Computed values

compound & space group & case & theory & remark & result \\
\hline
Ga4Sb2AsP & P-42m, no. 111 & - & PET-OMat-S (machine-learned potential) & - & formation enthalpy -0.21 eV per atom \\
Si2GeO6 & C222, no. 21 & - & SevenNet-l3i5 (machine-learned potential) & doubtful: the cell and its end members may not have kept one structure & ΔE_mix vs. P6422 SiO2 and P6422 GeO2 4.504 meV atom⁻¹ \\
WSSe & R3m, no. 160 & 2D sheet, 2 layers & PBE+D3(BJ) & doubtful & electron affinity 3.27 eV \\
W3TeSe5 & - & 2D sheet & Stillinger-Weber (force field) & - & average two-dimensional elastic modulus E_2D 117.4 N/m \\